{"formula": "palladium–tin neutral-atom pair in isolation", "case": "lowest electronic state found, head-on collision, by centre-of-mass energy", "xc": "scalar-relativistic CCSD(T)", "remark": "not checked against measurements", "distance of closest approach (at 1 eV) [Å]": 1.902, "distance of closest approach (at 3 eV) [Å]": 1.830, "distance of closest approach (at 10 eV) [Å]": 1.677, "distance of closest approach (at 30 eV) [Å]": 1.479, "distance of closest approach (at 100 eV) [Å]": 1.220, "distance of closest approach (at 300 eV) [Å]": 0.966}
{"formula": "gaseous Zn(OH)(dmap)", "case": "name: (1-dimethylamino-2-propoxo)(hydroxo)zinc", "xc": "r2SCAN-D4//ωB97X-D3(BJ)", "remark": "not checked against measurements; the ion is at best metastable", "anion vertical detachment energy [eV]": 1.15}
{"formula": "the reaction Mo((CH3)3CN)2(N(CH3)2)2* → Mo(CH3C(CH2)(CH3)N)((CH3)3CN)(N(CH3)2)2* + H* on Si-terminated Mo3Si(110)", "xc": "optB88-vdW//rev-vdW-DF2", "remark": "the same calculation in rev-vdW-DF2 missed its lab check", "activation barrier from the adsorbed reactant [eV]": 1.70, "energy of the transition state relative to the gas-phase reactant [eV]": -1.48}
{"formula": "amorphous InGaZnO4 of low density (5.24 g/cm³)", "case": "O atom (bonded to 1 In and 2 Ga; 2.62 Å from the defect) at an O vacancy holding one H (charge -1; as H on metal; the missing O was bonded to 1 In, 1 Ga and 1 Zn; nearest metals Ga at 1.8 Å, Zn at 2.1 Å, In at 2.3 Å, Zn at 2.9 Å and Zn at 3.2 Å)", "xc": "HSE06 on r2SCAN geometries", "remark": "such values missed their lab check; a learned potential made the glass; it may ionize in a larger cell; metals trap two of the electrons, and in HSE06 such forms are almost never as stable as charge +1", "quadrupole coupling C_Q of ¹⁷O [MHz]": 6.06}
{"formula": "atomic H adsorbed on InP(100)-(2×2), ending in P dimers with one H each", "case": "coverage 0.72 per nm²", "xc": "HSE06-D3//r2SCAN+rVV10", "remark": "not checked against measurements; the program warned about an electronic state; a self-trapped state could be lower; the gap nearly closes, so it's sensitive to the cell and method", "adsorption energy (negative if bound) [eV]": -1.46, "adsorption energy (against half a free H2 molecule) [eV]": 0.80}
{"formula": "Rh (rhodium)", "sg": "Fm-3m, #225", "case": "vacancy-assisted copper migration, on Rh's site, paired with a vacancy of Rh", "xc": "r²SCAN", "Bader charge of Cu (in the lowest state) [e]": 0.23, "magnetic moment of Cu (in the lowest state) [μB]": 0.0, "relaxation volume (in the lowest state) [Å³]": -6.5, "shortest Cu-Rh distance (in the lowest state) [Å]": 2.67}
{"formula": "bare α-Al2O3(0001)", "case": "F atom (bonded to Si; one of 2 alike) of intact adsorbed SiF4, coverage 0.73 per nm²", "xc": "HSE06 ΔSCF on r2SCAN+rVV10 geometries", "remark": "its lab check passed, but had no case like this; partly dissociated, with a bond stretched by over 18%; a bond of the surface opens", "core-level F 1s binding energy (from the vacuum level of the adsorbate-free surface, calibrated to one measured line) [eV]": 692.18}
{"formula": "additional silver atom in the amorphous Na2Si2O5 matrix", "case": "Fermi level at mid-gap", "xc": "PBEsol on r2SCAN geometries", "remark": "not checked against measurements; a learned potential made the glass", "most stable charge state [e]": 1}
{"formula": "the reaction Co(C2H5)Cl* → CoCl* + C2H5* on Al/Co-terminated CoAl(110)", "xc": "rev-vdW-DF2", "remark": "this method missed its lab check; the program warned about an electronic state", "activation barrier from the adsorbed reactant [eV]": 0.19}
{"formula": "post-reactive complex for RuF5 + AlH3 → RuHF4 + AlH2F (ligand exchange, gas phase)", "case": "quartet", "xc": "PW6B95-D3(BJ)//ωB97X-D3(BJ) (ωB97X-V for some structures)", "remark": "not checked against measurements; a structure keeps a stray imaginary mode", "enthalpy at 298 K relative to the separated reactants [kJ/mol]": -444.9}
{"formula": "Ru(0001)-p(2×2)-O (θ = 1/4, hcp sites)", "case": "C atom (bonded to 3 H and N; one of 2 alike) of intact adsorbed SiMe3(NMe2), coverage 0.99 per nm²", "xc": "RPBE ΔSCF on r2SCAN+rVV10 geometries", "remark": "not checked against measurements", "core-level C 1s binding-energy shift (relative to C bonded to 3 H and N in gaseous SiMe3(NMe2), after adding the adsorbate-free surface's work function) [eV]": -0.84}
{"formula": "amorphous In2O3 (a-In2O3)", "case": "In atom (bonded to 5 O; 2.68 Å from the defect) at interstitial H (charge -1; as a hydroxyl; nearest metals In at 2.7 Å, In at 2.8 Å, In at 2.9 Å, In at 3.0 Å and In at 3.1 Å)", "xc": "r²SCAN", "remark": "such values missed their lab check, which had only other elements; a learned potential made the glass; it may ionize in a larger cell; metals trap two of the electrons, and in HSE06 such forms are almost never as stable as charge +1", "quadrupole coupling C_Q of ¹¹⁵In [MHz]": -273, "field-gradient asymmetry η": 0.35}
{"formula": "monoclinic gallium oxide", "case": "C_O defect, on the O site with 3 Ga neighbours at a mean 1.91 Å, net spin 1 μB at charge +3 and 0 μB at charge +2, in a metastable form at charge +2", "xc": "HISS", "remark": "it has rearranged away from the named sites; one charge is never the lowest (negative U); this method missed its lab check", "transition level above valence band (+3/+2) [eV]": 3.22, "transition level below conduction band (+3/+2) [eV]": 2.17}
{"formula": "the reaction IrF2* + H* → IrF* + HF* on Si-terminated IrSi(011) (axes b < a < c)", "xc": "rev-vdW-DF2", "remark": "this method missed its lab check; an earlier saddle may be higher", "activation barrier from the separately adsorbed reactants [eV]": 0.10}
{"formula": "C_i at the fcc Cu asymmetric Σ75 (3 -4 0)/(2 -11 10) GB (52.2° misorientation)", "case": "site ranked 24 of 70 from the most stable by a learned potential, 1.04 solute atoms per nm²", "xc": "PBEsol", "remark": "not checked against measurements", "segregation energy from its most stable site in bulk Cu (negative if bound) [eV]": -0.60}
{"formula": "GaSb (gallium antimonide)", "sg": "F-43m, #216", "case": "Sb substituting for Ga at an intrinsic stacking fault (ISF) on (111), charge 0", "xc": "HSE06 on r2SCAN geometries", "remark": "not checked against measurements", "segregation energy (on the site nearest the fault plane, negative if bound) [eV]": -0.204}
{"formula": "gaseous RuBr(CO)2⁻", "case": "singlet, anion of: bromodicarbonylruthenium", "xc": "ωB97X-D3(BJ)", "Ru-Br distance [Å]": 2.476, "Ru-C distance (center to ligand) [Å]": 1.784, "smallest Br-Ru-C angle [degrees]": 138, "largest Br-Ru-C angle [degrees]": 139, "C-Ru-C angle [degrees]": 83}
{"formula": "gaseous La(iPr-fmd)2⁻", "case": "singlet, anion of: bis(N,N'-diisopropylformamidinato)lanthanum", "xc": "ωB97X-D3(BJ)", "Hirshfeld charge on the La atom [e]": 0.10, "Hirshfeld charge on each N,N'-diisopropylformamidinato ligand [e]": -0.55}
{"formula": "rutile TiO2 with 2 Ti replaced by Al and 1 oxygen vacancy in a supercell of 8 formula units", "case": "lowest arrangement found, (101) film at 0% biaxial strain, space group Cm, the ideal rutile cell's axes, single domain at 0 K and fixed strain", "xc": "r2SCAN+rVV10 with PBEsol's Born charges and ε∞", "remark": "this method missed its lab check; undoped rutile TiO2 comes out much too soft", "mean static permittivity": 42.0, "static permittivity normal to the film": 58.8, "static permittivity along a": 29.4, "static permittivity along b": 29.4, "static permittivity along c": 67.2}
{"formula": "hydrogen–tellurium neutral-atom pair in isolation", "case": "lowest electronic state found", "xc": "scalar-relativistic r2SCAN", "highest occupied orbital energy (0.25 Å apart) [eV]": -6.67, "highest occupied orbital energy (0.3 Å apart) [eV]": -6.59, "highest occupied orbital energy (0.35 Å apart) [eV]": -6.57, "highest occupied orbital energy (0.4 Å apart) [eV]": -6.57, "highest occupied orbital energy (0.45 Å apart) [eV]": -6.57, "highest occupied orbital energy (0.5 Å apart) [eV]": -6.54}
{"formula": "Au", "sg": "Fm-3m", "case": "in shear on (001) along [110], other stresses relaxed", "xc": "r²SCAN", "remark": "not checked against measurements; approximate; only a few wavevectors were tested", "true stress at the first instability (an elastic one) [GPa]": 1.36, "engineering shear strain at the first instability [%]": 7.1}
{"formula": "reaction Ru(dmbd)(CO)3* → Ru(CO)3* + dmbd* on Al-terminated RuAl(100)", "case": "dmbd: 2,3-dimethylbutadiene", "xc": "rev-vdW-DF2", "remark": "DFT didn't follow the whole path", "Ru-C distance in the transition state (breaking bond) [Å]": 2.21, "magnitude of the transition state's imaginary frequency (rigid slab) [cm-1]": 98, "net Bader charge on the adsorbate in the transition state [e]": -1.96, "zero-point correction to the forward barrier [eV]": -0.05}
{"formula": "2H-WSe2", "sg": "P63/mmc", "case": "Ti on W's site", "xc": "HSE06", "remark": "this method missed its lab check on levels", "zero phonon line (hole capture at charge -2) [eV]": 0.81, "relaxation energy (hole capture at charge -2) [eV]": 0.02, "emission peak if radiative (hole capture at charge -2) [eV]": 0.79, "emission width at 300 K (hole capture at charge -2) [eV]": 0.07}
{"formula": "Mg-doped polar orthorhombic ZrO2 (Pca2₁) with Mg on 3.12% of cation sites and charge-compensating vacancies on 1.56% of O sites", "case": "clamped to the polar phase's (111) plane at -3% biaxial strain, in its own lowest orientation, one quasi-random Zr31MgO63 cell", "xc": "HSE06 on r2SCAN+rVV10 geometries", "remark": "not checked against measurements", "computed band gap (counting any defect levels) [eV]": 5.18}